Calculated properties

TaGaOCl4 [C2] by r²SCAN+rVV10 => volume per atom 22.8 Å^3/atom
AuPt6As [Fm-3m, #225] by PET-OMat-S (machine-learned potential) => lowest optical-branch frequency at the BZ center (negative for an imaginary mode) -91.54 cm-1
Al2B4AsP3Sb2 [Cm, #8] by PBEsol (remark: doubtful) => electron effective mass m* 0.44 m_e
Cd2SnNa2Te4 [C2/m, #12] by PET-OMat-S (machine-learned potential) => ΔHf -0.53 eV/atom
Na3TeO3F3 [R3, #146], P = 6 GPa by r²SCAN => volume per atom 12.1 Å^3/atom
Zr3PtS4Se4 [P3m1] by revTPSS (remark: doubtful: it includes the strain energy of another functional's geometry) => ΔHf -1.12 eV/atom
YAgS2 [C2] by PBEsol => electron effective mass m* 0.45 m_e
VK3Se4 [I-43m, #217] by PET-OMat-S (machine-learned potential) => volume per atom 32.7 Å^3/atom
Ru2LaB2 [Fddd, #70] by HISS => DOS near EF (about ±0.2 eV) 0.235 states/eV per atom
CdSrSi [P63/mmc, #194] by PBEsol => lowest optical-branch frequency at the BZ center (negative for an imaginary mode) 49.47 cm-1
Ga3Al2N4As [Cm] by SevenNet-l3i5 (machine-learned potential) => Voigt–Reuss–Hill shear modulus 62.33 GPa, E_Hill 160.4 GPa, polycrystalline Poisson's ratio ν (Hill average) 0.287, Vickers hardness predicted by an empirical model 9.412 GPa, aggregate compressional wave velocity VP 6.437 km/s, transverse acoustic velocity vT in polycrystalline form 3.519 km/s
Cu2Si [P4/nmm] by HSE06 => DOS near EF (about ±0.2 eV) 0.271 states/eV per atom